As2 Cs6 Ni1 (Cmcm, no. 63) was studied in r2SCAN meta-GGA, where its volume equals 72.1 Å³ per atom.
Within r2SCAN meta-GGA, Li1 Mg23 Sr6 (Fm-3m, no. 225) is found to have a volume of 28.2 Å³ per atom.
Within r2SCAN meta-GGA, LaSiP2F (Pca21) is found to have a volume of 19.5 Å³ per atom.
Within r²SCAN+U, Cr4 La3 O16 Y1 (P1, no. 1) is found to have a volume of 14.5 Å³ per atom.